{"compound": "Al2AgLiNa4F12 (10-17)", "space_group": "R3, no. 146", "method": "DFT (r2SCAN)", "specific surface energy [J m⁻²]": 0.55}
{"compound": "tin sesquiselenide (01-12)", "space_group": "R-3, no. 148", "method": "DFT (r2SCAN)", "remark": "perhaps lowered by a distortion", "specific surface energy [J m⁻²]": 0.12}
{"compound": "AlSc3B (100)", "space_group": "Pm-3m, no. 221", "method": "DFT (r2SCAN)", "specific surface energy [J m⁻²]": 1.20}
{"compound": "LuNiC2", "space_group": "Cm", "system": "(22-1) surface, no spin", "method": "DFT (r2SCAN)", "specific surface energy [J m⁻²]": 1.83}
{"compound": "ordered Ta0.75Nb0.25 (321)", "space_group": "Pm-3n, no. 223", "method": "DFT (r2SCAN)", "specific surface energy [J m⁻²]": 2.54}
{"compound": "Ca2Ge7O16 (110)", "space_group": "P-4b2, no. 117", "method": "DFT (r2SCAN)", "specific surface energy [J m⁻²]": 1.15}
{"compound": "ordered Mg0.5Zn0.5SiN2 (203)", "space_group": "P2_1, no. 4", "method": "DFT (r2SCAN)", "remark": "may be polar", "specific surface energy [J m⁻²]": 2.28}
{"compound": "SnTa2O6", "space_group": "P-31m", "system": "(0001) surface", "method": "r2SCAN+rVV10", "remark": "may be polar", "specific surface energy [J m⁻²]": 0.98}
{"compound": "ZnGaAlO4", "space_group": "Imma", "system": "(211) surface", "method": "DFT (r2SCAN)", "remark": "may be polar", "specific surface energy [J m⁻²]": 1.73}
{"compound": "Tl6ZnCs6Ge6 (10-11)", "space_group": "R-3, no. 148", "method": "DFT-PBEsol", "specific surface energy [J m⁻²]": 0.13}
{"compound": "tungsten phosphide (111)", "space_group": "P4_2mc, no. 105", "method": "DFT (r2SCAN)", "specific surface energy [J m⁻²]": 2.02}
{"compound": "CdAgCsTeSe (100)", "space_group": "Pnma, no. 62", "method": "r2SCAN+rVV10", "specific surface energy [J m⁻²]": 0.38}
{"compound": "Al5ZrHfSi (114)", "space_group": "Pmma, no. 51", "method": "DFT (r2SCAN)", "specific surface energy [J m⁻²]": 1.39}
{"compound": "PbMg3O (221)", "space_group": "Pm-3m, no. 221", "method": "r2SCAN+rVV10", "specific surface energy [J m⁻²]": 0.93}
{"compound": "PtGeO4 (010)", "space_group": "Cmmm, no. 65", "method": "DFT (r2SCAN)", "specific surface energy [J m⁻²]": 1.34}
{"compound": "Cs2MnAl(CN)6", "space_group": "Fm-3m", "system": "(100) surface, no spin", "method": "r2SCAN+rVV10", "specific surface energy [J m⁻²]": 0.66}